Ti2NbVO8 (P1) by DFT (PBE) (remark: doubtful: it includes the strain energy of another functional's geometry) → enthalpy of mixing ΔH_mix from the Pc end members TiVO4 and TiNbO4 -27.67 meV/atom